{"compound": "Sc4O", "space_group": "Pm-3m", "method": "PBE", "maximum on-site magnetic moment [μ_B]": 0.32, "saturation magnetisation μ_0M_s [T]": 0.20, "modulus of the electron spin polarization P(E_F) [%]": 6, "energy of the lowest non-ferromagnetic order relative to the ferromagnetic state [meV per magnetic atom]": 1}
{"compound": "ScMoF6", "space_group": "Fm-3m", "method": "r2SCAN", "maximum on-site magnetic moment [μ_B]": 1.71, "saturation magnetisation μ_0M_s [T]": 0.00, "energy of the lowest non-ferromagnetic order relative to the ferromagnetic state [meV per magnetic atom]": -6}
{"compound": "Cs2LiCeBr6", "space_group": "Fm-3m", "method": "r²SCAN+U", "remark": "the magnetic order is undecided", "maximum on-site magnetic moment [μ_B]": 1.00, "saturation magnetisation μ_0M_s [T]": 0.03, "energy of the lowest non-ferromagnetic order relative to the ferromagnetic state [meV per magnetic atom]": 0.0}
{"compound": "CrWN2", "space_group": "Amm2", "method": "r2SCAN", "maximum on-site magnetic moment [μ_B]": 2.84, "saturation magnetisation μ_0M_s [T]": 0.00, "modulus of the electron spin polarization P(E_F) [%]": 0.0, "energy of the lowest non-ferromagnetic order relative to the ferromagnetic state [meV per magnetic atom]": -425}